GGA-PBEsol predicts that the (110) surface of ZrNi2Sn [Fm-3m] (8.8 Å film) has a work function of 4.1 eV.